cubic CeNi₄Tl intermetallic (F4̄3m, No. 216)
functional: r²SCAN
V/N: 14.8 Å³/atom

orthorhombic AuIn intermetallic (Cmcm, No. 63)
functional: r²SCAN
ΔHf: -0.27 eV atom⁻¹
measured: AuIn (phase not stated): formation enthalpy -10.8 kcal/mol (298.15 K)